We ran PET-OMat-S (machine-learned potential) on CrFe2Pd2 [I4/mmm] (at 1.5 GPa) and found that its frequency of the lowest Γ-point optical mode (negative values denote imaginary frequencies) is 90.76 cm-1.
We ran PBEsol on wurtzite LiCl and found that its frequency of the lowest Γ-point optical mode (negative values denote imaginary frequencies) is 71.06 cm-1.
When CdGeO3 [R-3] (on the lattice of ZnGeO3) is calculated with r2SCAN+D3(BJ)-ATM, the frequency of the lowest Γ-point optical mode (negative values denote imaginary frequencies) is 136.3 cm-1, the mean clamped-ion dielectric constant is 3.950, the orientationally averaged refractive index in the long-wavelength limit is 1.987 and the double refraction (n_e − n_o) is -0.040.
When ScRhTe [F-43m] (+1.5% biaxial strain in the (001) plane) is calculated with rev-vdW-DF2, the frequency of the lowest Γ-point optical mode (negative values denote imaginary frequencies) is 163.3 cm-1.